Computed values

K2La2O(BO3)2 (space group P21/c) by r²SCAN -> shear modulus 37.0 GPa, Young's modulus 96.3 GPa, negative ratio of transverse to axial strain 0.30, ρ 4.41 g/cm^3, bulk modulus of elasticity 80.4 GPa, universal anisotropy index A^U 0.05
LAMOX (La2Mo2O9) (space group P1) by HSE -> calculated band gap 4.15 eV
Pb4Cu(SO4)2(OH)6 (space group P-1) by r2SCAN+U -> Cu-site Vzz -14.2 ×10²¹ V/m², electric field gradient asymmetry η at the copper nucleus 0.01, Cu NQCC (absolute value) 75.4 MHz, frequency of the uppermost Cu NQR line 37.7 MHz, S-site Vzz -0.71 ×10²¹ V/m², electric field gradient asymmetry η at the sulfur nucleus 0.85
Sc2CoPdGa4 (space group Amm2) by r²SCAN -> per-atom electron population of the occupied Ga(4s) states 1.1, centre of gravity of the occupied Ga 4s states with respect to the Fermi energy -6.82 eV, per-atom electron population of the occupied Ga(4p) states 2.4, centre of gravity of the occupied Ga 4p states with respect to the Fermi energy -3.16 eV
Ti2TaMo2 (space group R-3m) by r²SCAN -> per-atom electron population of the occupied Ti(3d) states 2.8, centre of gravity of the occupied Ti 3d states with respect to the Fermi energy -1.50 eV, per-atom electron population of the occupied Ta(5d) states 4.0, centre of gravity of the occupied Ta 5d states with respect to the Fermi energy -1.96 eV, per-atom electron population of the occupied Mo(4d) states 5.5, centre of gravity of the occupied Mo 4d states with respect to the Fermi energy -1.93 eV
Ca2RuRhSi2 (space group P-4m2) by r²SCAN -> 450 nm reflectance 40 %, 550 nm reflectance 46 %, 633 nm reflectance 50 %, 650 nm reflectance 52 %
Pd8InSb2 (space group C2/m) by r²SCAN -> incompressibility 140 GPa
NiRhSn4 (space group I4/mcm) by r²SCAN -> Sn-site Vzz -6.62 ×10²¹ V/m², electric field gradient asymmetry η at the tin nucleus 0.59
La12Fe6Sb (space group Im-3) by r²SCAN -> atomic volume 28.9 Å^3/atom
AgSbO(SeO3)2 (space group Cmcm) by r2SCAN+rVV10 shifted to the HSE06 gap -> long-wavelength limit of the optical refractive index n∞ 1.99, ε∞ 3.97, index of refraction n for 589 nm light 2.04, long-wavelength birefringence 0.154, optical anisotropy Δn (589 nm) 0.168, constringence 28
CuPtGaO4 (space group Imma) by r2SCAN+U -> Ga NQCC (absolute value) 15.6 MHz, frequency of the uppermost Ga NQR line 8.85 MHz
LaAu2Sn (space group Fm-3m) by r²SCAN -> real part of the relative permittivity at 633 nm -10, imaginary permittivity ε″ at 633 nm 10
Ti4GaAl (space group C2/m) by r²SCAN -> imaginary dielectric function ε2 (interband only) at 0.5 eV 51, imaginary dielectric function ε2 (interband only) at 0.75 eV 40, imaginary dielectric function ε2 (interband only) at 1 eV 40, imaginary dielectric function ε2 (interband only) at 1.25 eV 35, imaginary dielectric function ε2 (interband only) at 1.5 eV 28, imaginary dielectric function ε2 (interband only) at 2 eV 23
Cs2Ag2Ni(SCN)6·2H2O (space group P21/c) by r2SCAN+rVV10 shifted to the HSE06 gap -> photon energy at which the direct absorption coefficient reaches 1 μm⁻¹ 4.74 eV, calculated excess of the optical onset over the energy gap 0.38 eV, photon energy at which the direct absorption coefficient reaches 10 μm⁻¹ 5.88 eV, absorption coefficient at 589 nm from direct transitions 0.00 per μm, ideal PCE at 0.5 μm absorber thickness (direct transitions only) 0.0 %
Sr2AuZnSn2 (space group P-6m2) by r²SCAN -> abs. cross section per particle volume (small sphere in water, 400–700 nm) 23 μm²/μm³, abs. cross section per particle volume (small sphere in water, 700–1350 nm) 5.9 μm²/μm³
Sr3TaO6 (space group P21/c) by r²SCAN -> incompressibility 106 GPa